Computed values

compound & method & energy from the start [eV] \\
\hline
Si: the Si(001) surface with 1 Hf, 1 N and 1 H added, and 1 Si removed, structure 9bde04 & PBEsol & 1.14 \\